DFT results

Calculations on the S_Cl defect (site 2 of 2) in ordered LiCl0.75Br0.25 (space group Cmmm) (1 in 12) with HSE06@PBE yield a calculated width of the largest electronic gap close to EF of 4.521 eV, a calculated energy separation between the highest filled and lowest empty states of 1.676 eV, a total magnetization of the cell of 1 Bohr magnetons and a maximum atom-resolved spin moment of 0.381 Bohr magnetons.

With r²SCAN, we obtain for the (110) surface of Li2SiO3 (space group Cmc21) (4.7 Å film) a mean nearest-neighbour distance of 1.684 Å, a slab thickness d between the centres of the outermost atoms of 4.742 Å and a shortest interatomic distance of 1.573 Å.